Relaxed structures from a DFT study of a regular Si-O bond near the interface of amorphous Hf0.5Zr0.5O2 on amorphous SiO2

They can include metastable forms and reference structures, such as a clean host or a free molecule. Learned potentials proposed many of the starting structures, and made any amorphous part.

A reaction's end (H2Hf20O150Si35Zr20), relaxed in r2SCAN:
227
Lattice="11 0 0 0 11 0 0 0 24.4819" pbc="T T T"
O 7.031 3.714 0.048
Hf 8.008 7.365 0.117
Si 7.979 2.393 0.181
Zr 3.266 10.78 0.253
O 1.172 3.299 0.548
O 0.73 8.699 0.459
O 7.015 1.286 0.944
Hf 4.29 7.608 0.924
O 9.291 2.82 1.075
Zr 10.594 4.681 1.17
O 6.213 7.984 1.201
O 1.552 0.28 1.293
Hf 10.768 10.309 1.262
O 9.036 8.748 1.373
O 8.665 5.887 1.496
Zr 7.268 10.124 1.484
O 3.959 0.897 1.891
O 3.371 9.27 1.934
O 9.066 0.182 1.993
Zr 2.215 2.156 2.086
O 0.607 5.96 2.324
O 4.2 3.37 2.497
O 3.403 6.718 2.502
Hf 5.668 1.964 2.727
O 5.836 10.825 2.948
O 0.222 1.646 3.009
O 7.379 3.034 2.987
O 0.216 9.135 2.958
Hf 9.264 1.947 3.112
O 9.797 4.181 3.235
Hf 7.852 5.014 3.208
Hf 1.662 7.683 3.299
O 7.532 9.141 3.293
O 1.684 3.631 3.434
Zr 9.341 8.283 3.413
O 5.925 5.498 3.639
Zr 3.705 10.492 3.553
Zr 3.922 5.04 3.677
O 2.552 1.07 3.965
O 8.335 6.667 4.337
O 8.204 0.639 4.37
Zr 0.35 5.063 4.39
O 10.931 7.179 4.496
O 2.721 8.814 4.577
O 5.357 1.73 4.67
O 2.178 6.048 4.667
Zr 6.704 10.125 4.879
Hf 1.125 2.065 5.015
O 9.994 2.41 5.216
O 9.236 9.121 5.326
O 4.702 10.205 5.262
O 3.879 3.921 5.384
O 7.609 4.436 5.436
O 6.161 8.193 5.495
O 0.295 0.233 5.641
O 4.46 6.335 5.646
Zr 6.51 6.231 5.73
O 1.262 3.936 5.872
Zr 9.218 0.409 6.109
O 10.157 5.364 6.106
Hf 4.148 8.411 6.215
Zr 9.82 7.382 6.322
Hf 4.464 2.235 6.393
Zr 9.027 3.682 6.619
Hf 2.766 5.214 6.647
O 2.435 1.672 6.651
O 7.309 10.694 6.737
O 8.028 6.792 7.125
O 8.396 1.872 7.226
O 0.503 8.104 7.198
Zr 0.914 10.156 7.178
O 2.843 9.748 7.388
O 4.882 0.602 7.596
O 5.926 2.937 7.647
O 3.189 7.057 7.554
O 9.874 10.347 7.777
O 3.439 3.738 7.998
O 5.116 8.785 7.966
O 0.028 3.065 8.103
O 1.26 5.56 8.068
O 5.818 5.795 8.18
Zr 6.773 1.022 8.299
Zr 1.855 2.284 8.573
O 8.788 4.28 8.561
O 0.98 0.448 8.712
Hf 1.674 7.462 8.866
Hf 7.787 6.075 9.038
Hf 4.029 10.382 9.033
Hf 5.112 4.044 9.331
Zr 10.832 4.677 9.292
O 9.794 6.561 9.305
Hf 4.906 7.406 9.405
O 3.365 1.324 9.601
O 8.439 1.15 9.726
O 3.188 8.541 9.725
O 0.443 8.954 9.717
O 6.062 10.497 9.679
Zr 10.154 10.809 9.779
O 6.937 7.654 9.87
O 3.808 5.819 10.03
O 5.971 2.253 10.129
O 6.876 4.668 10.28
O 1.413 3.597 10.382
O 1.097 6.297 10.547
Hf 7.972 2.942 10.652
O 9.087 9.305 10.759
O 9.835 3.743 10.967
Zr 10.435 7.679 11.019
O 10.918 0.974 11.129
O 3.988 3.673 11.126
Zr 7.071 9.417 11.079
O 5.112 8.346 11.369
O 3.871 10.611 11.362
Hf 4.173 1.698 11.508
Hf 2.606 5.123 11.537
Hf 0.272 2.691 11.954
O 8.941 6.628 11.953
Si 4.185 9.325 12.291
O 7.377 10.946 12.265
O 2.367 1.894 12.491
O 7.865 2.487 12.526
O 0.417 7.716 12.722
O 5.446 1.611 12.992
Si 7.013 1.246 13.146
O 0.957 4.381 13.084
O 3.47 5.962 13.117
O 7.3 8.249 13.055
O 2.963 8.7 13.14
Si 8.379 7.041 13.387
O 5.249 9.8 13.46
O 0.253 1.966 13.842
O 1.564 10.71 13.808
Si 1.71 1.295 13.89
O 7.636 5.871 14.207
Si 6.2 8.732 14.202
Si 0.076 7.491 14.278
O 9.567 4.206 14.398
O 9.47 7.721 14.385
Si 2.193 9.373 14.415
Si 4.346 6.131 14.462
O 5.368 7.399 14.468
Si 0.178 4.503 14.56
O 7.44 0.973 14.684
H 2.822 4.02 14.7
O 5.124 4.718 14.671
O 0.425 6.06 14.904
O 2.698 1.657 15.088
O 0.995 8.537 15.085
Si 8.32 4.822 15.244
H 2.63 4.386 15.31
O 7.075 9.421 15.365
O 3.249 9.652 15.603
O 7.192 3.805 15.835
Si 7.665 10.885 15.834
O 3.578 6.427 15.886
O 0.515 3.752 15.961
Si 5.572 3.904 16.003
O 4.909 2.437 16.176
O 9.215 10.884 16.324
Si 3.417 1.912 16.503
O 8.917 5.631 16.514
O 0.372 1.293 16.991
O 6.822 0.264 17.157
Si 0.89 2.839 17.227
Si 3.405 9.981 17.17
O 4.98 4.709 17.296
Si 4.334 6.204 17.314
O 3.357 0.569 17.383
O 2.5 2.934 17.36
O 5.645 7.125 17.523
Si 10.033 0.553 17.557
O 4.869 9.575 17.658
Si 8.989 5.684 18.117
O 2.398 9.118 18.09
Si 6.188 10.261 18.237
O 9.186 1.692 18.362
O 3.287 6.59 18.483
O 0.232 3.309 18.637
O 10.353 6.411 18.578
O 7.128 8.993 18.604
O 8.79 4.214 18.733
O 10.357 10.439 18.684
O 7.832 6.521 18.8
Si 6.581 7.477 18.79
Si 9.725 2.997 19.168
Si 2.65 7.928 19.169
O 5.927 0.102 19.58
O 1.268 7.547 19.837
Si 10.732 7.146 19.965
O 5.859 7.214 20.213
Si 9.874 10.108 20.199
O 9.903 8.5 20.322
O 3.612 8.464 20.374
O 8.387 10.648 20.538
Si 6.979 0.407 20.758
O 9.637 2.817 20.786
O 7.186 1.996 20.852
O 10.498 6.109 21.199
Si 4.678 7.596 21.239
O 10.879 10.866 21.236
Si 8.3 2.79 21.71
O 3.896 6.297 21.81
O 7.734 4.263 22.044
O 6.281 10.934 22.129
O 5.357 8.477 22.436
Si 0.401 0.331 22.689
O 0.969 1.871 22.683
Si 10.65 6.594 22.742
O 1.027 7.514 22.662
O 5.161 4.235 22.779
O 2.558 4.128 22.882
Si 3.841 5.159 22.982
O 1.704 10.289 23.021
O 8.489 2.029 23.149
Si 6.666 4.623 23.219
O 9.403 7.462 23.226
Si 6.093 9.729 23.153
Si 1.929 2.817 23.614
O 6.796 6.16 23.602
Si 1.576 8.685 23.595
O 10.77 5.379 23.82
O 10.403 0.032 23.895
O 7.483 9.352 23.9
O 3.153 8.628 23.98
O 3.057 1.818 24.229
O 3.902 5.937 24.394
O 5.241 10.275 24.44

A reaction's end (H2Hf20O150Si35Zr20), relaxed in r2SCAN:
227
Lattice="11 0 0 0 11 0 0 0 24.4819" pbc="T T T"
O 6.897 3.747 0.15
Hf 7.992 7.384 0.133
Zr 3.26 10.84 0.168
Si 7.849 2.421 0.253
O 0.629 8.812 0.447
O 1.144 3.297 0.531
Hf 4.275 7.681 0.877
O 6.901 1.307 1.01
O 9.212 2.847 1.058
O 1.607 0.298 1.229
Zr 10.587 4.689 1.154
O 6.204 8.029 1.224
Hf 10.764 10.453 1.337
O 8.995 8.769 1.371
O 8.684 5.91 1.494
Zr 7.218 10.111 1.487
O 3.968 0.922 1.831
O 3.316 9.267 1.924
O 8.971 0.207 1.972
Zr 2.209 2.154 2.036
O 0.645 5.949 2.28
O 4.183 3.403 2.499
O 3.45 6.756 2.469
Hf 5.644 1.983 2.713
O 0.159 1.486 2.857
O 0.218 9.165 2.943
O 5.795 10.808 2.94
O 7.357 3.059 2.999
Hf 9.24 1.952 3.091
O 9.813 4.175 3.207
Hf 7.888 5.026 3.209
Hf 1.683 7.704 3.248
O 7.537 9.169 3.315
O 1.549 3.53 3.396
Zr 9.348 8.298 3.383
Zr 3.706 10.489 3.508
O 5.988 5.563 3.614
Zr 4.027 5.116 3.654
O 2.548 1.069 3.892
O 8.389 6.683 4.341
O 8.195 0.657 4.367
Zr 0.396 5.053 4.354
O 10.978 7.176 4.436
O 2.232 6.029 4.606
O 2.711 8.812 4.572
O 5.395 1.683 4.663
Zr 6.684 10.161 4.872
Hf 1.162 2.062 4.981
O 10.038 2.402 5.149
O 4.679 10.203 5.242
O 3.934 3.9 5.314
O 9.311 9.136 5.296
O 7.649 4.453 5.423
O 0.321 0.227 5.543
O 6.189 8.204 5.472
O 4.514 6.319 5.591
O 1.331 3.93 5.83
Zr 6.586 6.251 5.77
Zr 9.26 0.375 6.064
O 10.204 5.351 6.058
Hf 4.186 8.394 6.168
Zr 9.898 7.388 6.261
Hf 4.513 2.231 6.366
O 2.481 1.628 6.581
Zr 9.083 3.661 6.568
Hf 2.843 5.194 6.59
O 7.365 10.668 6.724
O 8.134 6.854 7.11
O 0.569 8.134 7.139
Zr 0.998 10.17 7.059
O 8.477 1.847 7.205
O 2.891 9.679 7.404
O 3.31 7.028 7.529
O 4.943 0.599 7.583
O 6.018 2.916 7.588
O 9.971 10.337 7.735
O 3.521 3.7 7.926
O 5.198 8.804 7.896
O 0.111 3.046 8.009
O 1.316 5.61 7.956
O 5.985 5.79 8.044
Zr 6.853 1 8.278
Zr 1.92 2.247 8.534
O 8.9 4.292 8.488
O 1.077 0.403 8.622
Hf 1.767 7.521 8.774
Hf 7.907 6.066 8.998
Hf 4.111 10.37 9.013
Hf 5.242 4.019 9.247
Zr 10.955 4.674 9.181
O 9.902 6.552 9.288
Hf 5.036 7.427 9.325
O 3.429 1.293 9.583
O 8.524 1.11 9.71
O 3.308 8.513 9.712
O 0.533 8.954 9.729
O 6.158 10.454 9.659
Zr 10.274 10.77 9.725
O 7.043 7.642 9.829
O 4.054 5.773 9.866
O 6.078 2.226 10.074
O 1.551 3.614 10.205
O 6.988 4.638 10.206
O 1.269 6.349 10.417
Hf 8.077 2.902 10.624
O 9.201 9.279 10.773
O 0.086 1.058 10.933
O 9.934 3.745 10.896
Zr 10.544 7.623 10.991
O 4.108 3.654 11.052
Zr 7.177 9.384 11.063
O 5.213 8.314 11.349
O 3.996 10.591 11.339
Hf 2.82 5.188 11.381
Hf 4.247 1.685 11.477
Hf 0.413 2.738 11.84
O 9.004 6.575 11.902
Si 4.275 9.294 12.262
O 7.441 10.887 12.294
O 2.462 1.84 12.47
O 7.95 2.442 12.497
O 1.279 4.53 12.598
O 0.502 7.473 12.719
O 5.52 1.589 12.959
Si 7.081 1.217 13.134
O 3.582 6.008 13.052
O 7.361 8.139 13.064
O 2.989 8.727 13.065
Si 8.437 6.915 13.352
H 1.289 4.93 13.475
O 5.308 9.709 13.48
O 0.26 1.963 13.662
Si 1.706 1.29 13.836
O 1.534 10.7 13.829
O 7.755 5.681 14.152
Si 6.284 8.66 14.214
Si 0.123 7.35 14.27
O 9.523 7.585 14.369
Si 2.202 9.344 14.356
Si 4.363 6.115 14.459
O 5.477 7.312 14.548
O 7.458 0.973 14.691
O 4.987 4.631 14.704
H 1.17 3.64 14.87
O 9.582 3.985 14.947
O 0.439 5.911 14.945
O 1.047 8.433 15.015
O 2.583 1.745 15.095
O 7.171 9.399 15.346
Si 0.083 4.404 15.426
Si 8.237 4.771 15.414
O 3.244 9.635 15.55
Si 7.697 10.882 15.837
O 3.537 6.431 15.852
O 7.058 3.807 15.963
Si 5.438 3.865 16.065
O 4.806 2.39 16.236
O 9.236 10.98 16.359
Si 3.292 1.908 16.524
O 8.71 5.724 16.636
O 0.185 4.161 17.021
O 0.311 1.438 17.123
Si 3.362 9.964 17.119
O 6.838 0.211 17.164
O 4.822 4.685 17.331
Si 4.232 6.2 17.318
O 3.21 0.541 17.357
O 2.459 2.957 17.446
Si 9.978 0.642 17.642
O 5.568 7.075 17.58
O 4.837 9.581 17.582
Si 0.877 2.865 17.721
O 2.355 9.108 18.036
Si 8.959 5.723 18.229
Si 6.155 10.214 18.218
O 9.135 1.76 18.488
O 3.166 6.596 18.466
O 10.249 6.622 18.573
O 7.061 8.93 18.623
O 10.28 10.485 18.734
Si 6.51 7.416 18.848
O 9.037 4.271 18.892
O 7.72 6.406 18.956
Si 2.584 7.959 19.158
O 0.367 2.958 19.254
Si 9.743 2.949 19.433
O 5.837 0.076 19.538
O 1.202 7.657 19.86
Si 10.668 7.253 19.996
Si 9.772 10.175 20.247
O 5.779 7.204 20.267
O 3.57 8.498 20.344
O 9.824 8.575 20.413
O 8.27 10.698 20.543
Si 6.839 0.411 20.749
O 6.983 2.007 20.887
O 9.46 2.759 21.005
O 10.473 6.153 21.18
Si 4.584 7.611 21.254
O 10.746 10.954 21.281
Si 8.069 2.765 21.813
O 3.77 6.321 21.785
O 7.578 4.261 22.138
O 6.132 10.889 22.099
O 5.265 8.442 22.485
O 0.914 1.931 22.649
Si 0.326 0.405 22.712
Si 10.619 6.604 22.738
O 0.97 7.559 22.684
O 5.039 4.282 22.848
O 2.451 4.189 22.855
Si 3.721 5.218 22.986
O 1.625 10.349 22.983
O 8.226 1.969 23.221
O 9.341 7.433 23.21
Si 6.047 9.697 23.152
Si 6.533 4.658 23.32
Si 1.88 2.855 23.577
Si 1.487 8.762 23.6
O 6.69 6.192 23.696
O 10.755 5.382 23.799
O 7.457 9.351 23.859
O 10.373 0.163 23.963
O 3.073 8.712 23.966
O 3.044 1.864 24.143
O 3.773 6.022 24.377
O 5.224 10.227 24.468

A reaction's end (H2Hf20O150Si35Zr20), relaxed in HSE06:
227
Lattice="11 0 0 0 11 0 0 0 24.4819" pbc="T T T"
O 7.019 3.704 0.059
Hf 8.011 7.369 0.132
Si 7.972 2.392 0.191
Zr 3.277 10.783 0.261
O 0.728 8.717 0.47
O 1.165 3.289 0.559
Hf 4.296 7.613 0.924
O 7.014 1.284 0.955
O 9.282 2.825 1.082
Zr 10.592 4.677 1.167
O 6.216 8.001 1.209
O 1.571 0.269 1.302
Hf 10.775 10.325 1.283
O 9.021 8.749 1.393
O 8.681 5.881 1.506
Zr 7.266 10.122 1.496
O 3.955 0.909 1.903
O 3.41 9.29 1.921
O 9.051 0.175 1.99
Zr 2.197 2.133 2.094
O 0.624 5.919 2.321
O 4.193 3.391 2.532
O 3.412 6.721 2.502
Hf 5.654 1.972 2.734
O 5.835 10.83 2.95
O 0.201 1.581 2.999
O 7.373 3.034 2.996
O 0.208 9.117 2.958
Hf 9.256 1.932 3.111
O 9.801 4.168 3.233
Hf 7.87 5.003 3.215
Hf 1.653 7.66 3.298
O 7.537 9.162 3.309
O 1.622 3.568 3.441
Zr 9.337 8.297 3.425
Zr 3.706 10.49 3.545
O 5.946 5.521 3.644
Zr 3.965 5.067 3.693
O 2.539 1.05 3.96
O 8.334 6.681 4.335
O 8.208 0.629 4.379
Zr 0.367 5.035 4.372
O 10.929 7.151 4.469
O 2.733 8.801 4.546
O 5.346 1.721 4.672
O 2.188 6.026 4.651
Zr 6.692 10.139 4.876
Hf 1.119 2.045 5.017
O 9.991 2.397 5.214
O 4.695 10.194 5.245
O 9.265 9.101 5.33
O 3.883 3.924 5.378
O 7.616 4.453 5.433
O 6.163 8.209 5.497
O 4.483 6.332 5.637
O 0.286 0.227 5.673
Zr 6.532 6.262 5.707
O 1.264 3.927 5.863
Zr 9.21 0.416 6.117
O 10.161 5.344 6.065
Hf 4.14 8.406 6.204
Zr 9.829 7.352 6.289
Hf 4.458 2.237 6.395
Zr 9.027 3.684 6.598
Hf 2.759 5.198 6.64
O 2.434 1.676 6.654
O 7.313 10.704 6.723
O 8.047 6.782 7.113
O 8.387 1.882 7.215
O 0.476 8.098 7.191
Zr 0.885 10.144 7.201
O 2.817 9.735 7.385
O 3.168 7.049 7.521
O 4.887 0.596 7.59
O 5.922 2.923 7.649
O 9.864 10.371 7.786
O 3.44 3.727 7.994
O 5.099 8.772 7.958
O 0.053 3.061 8.115
O 1.253 5.557 8.066
O 5.824 5.793 8.195
Zr 6.77 1.016 8.29
O 8.823 4.296 8.519
Zr 1.858 2.269 8.569
O 0.974 0.444 8.719
Hf 1.672 7.458 8.851
Hf 7.796 6.061 9.027
Hf 4.031 10.368 9.018
Hf 5.122 4.036 9.324
Zr 10.842 4.666 9.292
O 9.796 6.536 9.338
Hf 4.916 7.399 9.406
O 3.362 1.309 9.596
O 8.432 1.131 9.709
O 3.194 8.525 9.714
O 0.435 8.947 9.698
O 6.073 10.481 9.657
Zr 10.152 10.805 9.781
O 6.942 7.64 9.867
O 3.824 5.811 10.027
O 5.975 2.239 10.12
O 6.904 4.638 10.256
O 1.415 3.595 10.382
O 1.107 6.299 10.54
Hf 7.977 2.909 10.655
O 9.09 9.3 10.746
O 9.838 3.718 10.945
Zr 10.435 7.677 11.011
O 10.89 0.969 11.129
O 3.992 3.662 11.11
Zr 7.077 9.406 11.056
O 5.125 8.357 11.364
O 3.885 10.604 11.354
Hf 4.177 1.689 11.498
Hf 2.615 5.12 11.523
Hf 0.28 2.68 11.951
O 8.957 6.642 11.967
O 7.355 10.923 12.246
Si 4.196 9.327 12.291
O 2.367 1.885 12.483
O 7.871 2.453 12.522
O 0.409 7.734 12.708
O 5.449 1.599 12.981
O 7.302 8.249 13.049
Si 7.009 1.219 13.137
O 0.946 4.372 13.08
O 3.481 5.949 13.108
O 2.968 8.71 13.135
Si 8.389 7.054 13.394
O 5.246 9.791 13.471
O 0.261 1.963 13.838
O 1.585 10.72 13.829
Si 1.719 1.304 13.892
O 7.655 5.884 14.219
Si 6.203 8.722 14.198
Si 0.076 7.503 14.262
O 9.563 4.2 14.405
O 9.475 7.744 14.384
Si 2.204 9.374 14.418
Si 4.349 6.122 14.455
O 5.375 7.386 14.454
Si 0.172 4.505 14.553
O 7.445 0.941 14.669
H 2.807 4.047 14.71
O 5.121 4.71 14.674
O 0.413 6.065 14.876
O 2.705 1.695 15.081
O 1.003 8.535 15.072
H 2.615 4.431 15.311
Si 8.326 4.826 15.253
O 7.079 9.405 15.363
O 3.248 9.641 15.615
O 7.188 3.82 15.842
Si 7.667 10.868 15.831
O 3.582 6.429 15.874
O 0.516 3.77 15.958
Si 5.57 3.913 16.012
O 4.899 2.453 16.203
O 9.21 10.886 16.337
Si 3.403 1.929 16.508
O 8.934 5.621 16.522
O 0.352 1.318 16.989
O 6.818 0.255 17.143
Si 0.876 2.858 17.227
Si 3.389 9.991 17.178
O 4.986 4.731 17.297
Si 4.32 6.215 17.309
O 3.32 0.579 17.371
O 2.485 2.945 17.367
O 5.609 7.156 17.537
Si 10.024 0.575 17.562
O 4.851 9.61 17.678
Si 8.983 5.696 18.123
O 2.392 9.124 18.1
Si 6.179 10.28 18.241
O 9.175 1.716 18.359
O 3.259 6.588 18.465
O 0.214 3.329 18.634
O 10.335 6.429 18.599
O 7.098 9.006 18.627
O 10.364 10.476 18.697
O 8.779 4.236 18.755
O 7.812 6.54 18.765
Si 6.56 7.489 18.794
Si 9.713 3.014 19.172
Si 2.644 7.925 19.168
O 5.939 0.144 19.569
O 1.267 7.547 19.843
Si 10.73 7.163 19.979
O 5.862 7.202 20.222
Si 9.883 10.132 20.207
O 9.915 8.526 20.325
O 3.617 8.446 20.369
O 8.396 10.67 20.534
Si 6.985 0.417 20.757
O 9.626 2.826 20.789
O 7.18 2.003 20.879
O 10.497 6.134 21.215
Si 4.679 7.586 21.242
O 10.882 10.876 21.255
Si 8.298 2.798 21.725
O 3.898 6.289 21.812
O 7.734 4.267 22.065
O 6.287 10.909 22.11
O 5.353 8.468 22.44
Si 0.414 0.339 22.703
O 0.985 1.875 22.688
O 1.022 7.53 22.681
O 5.163 4.239 22.788
Si 10.651 6.606 22.759
O 2.567 4.125 22.903
Si 3.844 5.16 22.99
O 1.713 10.297 23.033
Si 6.093 9.722 23.149
O 8.489 2.037 23.161
Si 6.664 4.622 23.236
O 9.401 7.465 23.242
Si 1.935 2.817 23.63
O 6.799 6.152 23.634
Si 1.573 8.699 23.61
O 10.773 5.392 23.835
O 10.425 0.048 23.914
O 7.473 9.352 23.912
O 3.147 8.639 23.997
O 3.052 1.816 24.253
O 3.907 5.946 24.393
O 5.235 10.289 24.417

A reaction's end (H2Hf20O150Si35Zr20), relaxed in HSE06:
227
Lattice="11 0 0 0 11 0 0 0 24.4819" pbc="T T T"
Hf 7.989 7.382 0.149
O 6.881 3.733 0.159
Zr 3.272 10.836 0.182
Si 7.841 2.418 0.262
O 1.135 3.289 0.543
O 0.636 8.829 0.47
Hf 4.279 7.68 0.877
O 6.9 1.305 1.022
O 9.2 2.85 1.064
O 1.631 0.284 1.244
Zr 10.577 4.684 1.15
O 6.202 8.045 1.231
O 8.972 8.758 1.394
Hf 10.774 10.476 1.366
O 8.693 5.897 1.505
Zr 7.213 10.104 1.5
O 3.966 0.932 1.846
O 3.361 9.287 1.909
O 8.954 0.195 1.971
Zr 2.196 2.131 2.04
O 0.655 5.906 2.279
O 4.178 3.421 2.528
O 3.454 6.756 2.469
Hf 5.633 1.989 2.717
O 0.133 1.419 2.821
O 0.207 9.148 2.948
O 5.795 10.81 2.944
O 7.354 3.057 3.01
Hf 9.23 1.935 3.088
O 9.816 4.161 3.206
Hf 7.901 5.016 3.224
Hf 1.671 7.681 3.246
O 7.537 9.183 3.333
O 1.501 3.469 3.4
Zr 9.341 8.31 3.396
Zr 3.708 10.488 3.501
O 6.006 5.576 3.631
Zr 4.054 5.134 3.665
O 2.529 1.046 3.888
Zr 0.411 5.024 4.334
O 8.389 6.695 4.345
O 8.198 0.645 4.376
O 10.975 7.148 4.411
O 2.726 8.797 4.536
O 2.238 6.007 4.591
O 5.38 1.676 4.662
Zr 6.672 10.168 4.871
Hf 1.164 2.04 4.997
O 10.04 2.381 5.144
O 4.674 10.191 5.226
O 3.947 3.91 5.316
O 9.34 9.119 5.304
O 7.659 4.466 5.428
O 6.189 8.213 5.481
O 0.319 0.219 5.587
O 4.524 6.323 5.585
O 1.338 3.922 5.817
Zr 6.596 6.272 5.759
O 10.212 5.328 6.016
Zr 9.253 0.376 6.07
Zr 9.904 7.356 6.228
Hf 4.175 8.392 6.158
Hf 4.514 2.237 6.368
Zr 9.091 3.658 6.549
O 2.49 1.639 6.588
Hf 2.839 5.184 6.583
O 7.367 10.677 6.711
O 8.154 6.842 7.097
O 0.542 8.12 7.136
Zr 0.959 10.152 7.098
O 8.47 1.853 7.191
O 2.861 9.669 7.4
O 3.294 7.021 7.509
O 4.95 0.596 7.579
O 6.017 2.904 7.592
O 9.953 10.355 7.748
O 3.525 3.695 7.923
O 5.178 8.799 7.89
O 0.133 3.044 8.009
O 1.311 5.602 7.956
O 5.992 5.794 8.042
Zr 6.851 0.995 8.268
O 8.933 4.307 8.447
Zr 1.925 2.238 8.53
O 1.063 0.408 8.634
Hf 1.765 7.511 8.766
Hf 7.915 6.055 8.983
Hf 4.111 10.358 8.998
Hf 5.249 4.013 9.242
Zr 10.963 4.66 9.179
O 9.905 6.524 9.319
Hf 5.041 7.42 9.318
O 3.426 1.281 9.576
O 6.168 10.443 9.639
O 8.517 1.097 9.694
O 3.311 8.5 9.701
O 0.52 8.945 9.708
Zr 10.263 10.766 9.732
O 7.045 7.63 9.822
O 4.069 5.765 9.867
O 6.08 2.215 10.067
O 1.548 3.596 10.197
O 7.012 4.613 10.179
O 1.277 6.347 10.415
Hf 8.079 2.874 10.626
O 9.198 9.271 10.759
O 9.938 3.717 10.874
O 0.053 1.034 10.955
O 4.111 3.644 11.039
Zr 10.541 7.622 10.982
Zr 7.177 9.374 11.041
O 5.223 8.325 11.341
O 4.007 10.586 11.329
Hf 2.826 5.181 11.378
Hf 4.252 1.676 11.466
Hf 0.419 2.72 11.833
O 9.019 6.584 11.915
Si 4.284 9.296 12.259
O 7.426 10.865 12.274
O 2.464 1.829 12.464
O 7.955 2.411 12.492
O 1.285 4.517 12.584
O 0.493 7.498 12.705
O 5.526 1.575 12.947
O 3.595 6 13.046
Si 7.08 1.191 13.123
O 7.364 8.138 13.058
O 2.994 8.742 13.063
H 1.246 4.935 13.45
Si 8.446 6.925 13.357
O 5.308 9.7 13.484
O 0.272 1.963 13.66
Si 1.718 1.3 13.841
O 1.556 10.712 13.86
O 7.768 5.692 14.159
Si 6.289 8.652 14.208
Si 0.123 7.362 14.255
O 9.528 7.601 14.37
Si 2.214 9.346 14.363
Si 4.37 6.11 14.454
O 5.484 7.304 14.538
O 7.469 0.944 14.675
O 4.988 4.629 14.71
H 1.148 3.638 14.857
O 0.435 5.911 14.905
O 9.574 3.994 14.97
O 1.053 8.432 15.005
O 2.59 1.786 15.091
O 7.177 9.386 15.34
Si 0.079 4.418 15.424
Si 8.235 4.787 15.427
O 3.246 9.616 15.566
O 3.543 6.432 15.841
Si 7.701 10.868 15.833
O 7.053 3.829 15.975
Si 5.435 3.876 16.075
O 4.8 2.405 16.257
O 9.231 10.983 16.376
Si 3.283 1.924 16.529
O 8.709 5.742 16.643
O 0.201 4.193 17.018
O 6.829 0.2 17.146
O 0.293 1.471 17.121
Si 3.349 9.971 17.129
O 3.184 0.547 17.339
O 4.819 4.702 17.334
Si 4.224 6.211 17.313
O 2.451 2.962 17.459
Si 9.973 0.664 17.648
O 5.549 7.093 17.587
O 4.819 9.604 17.61
Si 0.868 2.888 17.723
O 2.347 9.12 18.053
Si 8.947 5.74 18.236
Si 6.149 10.227 18.221
O 9.126 1.779 18.489
O 3.151 6.607 18.451
O 10.231 6.637 18.592
O 7.041 8.939 18.634
O 10.299 10.523 18.747
O 9.026 4.286 18.887
O 7.702 6.417 18.95
Si 6.493 7.426 18.852
Si 2.579 7.96 19.16
O 0.351 2.981 19.252
Si 9.73 2.968 19.432
O 5.856 0.109 19.529
O 1.202 7.649 19.862
Si 10.666 7.266 20.009
O 5.773 7.206 20.272
O 3.565 8.486 20.349
Si 9.788 10.197 20.255
O 9.839 8.599 20.414
O 8.287 10.719 20.535
Si 6.852 0.418 20.747
O 6.98 2.011 20.909
O 9.447 2.78 21.003
O 10.471 6.175 21.197
Si 4.58 7.606 21.26
O 10.754 10.96 21.305
Si 8.066 2.774 21.825
O 3.773 6.313 21.79
O 6.149 10.864 22.08
O 7.573 4.265 22.157
O 5.261 8.437 22.492
Si 0.341 0.41 22.731
O 0.93 1.932 22.657
O 0.958 7.578 22.707
Si 10.614 6.618 22.755
O 2.457 4.183 22.875
O 5.037 4.281 22.854
Si 3.722 5.216 22.992
O 1.636 10.355 23.002
O 8.23 1.979 23.23
O 9.332 7.433 23.224
Si 6.051 9.692 23.15
Si 6.526 4.654 23.336
Si 1.884 2.853 23.596
Si 1.486 8.774 23.621
O 6.684 6.18 23.731
O 10.754 5.396 23.815
O 7.45 9.345 23.873
O 10.396 0.176 23.985
O 3.07 8.717 23.981
O 3.036 1.862 24.177
O 3.773 6.024 24.376
O 5.225 10.248 24.448
